amorphous HfO₂ surface with an OH density of 6.7 nm⁻², (2,4-dimethylpentadienyl)(ethylcyclopentadienyl)ruthenium adsorbed, supercell area 1.19 nm², p_gas = 10 Pa by transition-state theory on rev-vdW-DF2//r2SCAN+rVV10 (remark: not checked against measurements; one patch of a glass that a learned potential made) -> log10 θ_mol,eq (fractional, non-reactive) at 250 °C -4.0
the gas-phase dissociation TeMe(CF3)⁻ → Te(CF3)⁻ + CH3 by ωB97M-V//ωB97X-D3(BJ) (remark: not checked against measurements) -> dissociation energy D_0 0.16 eV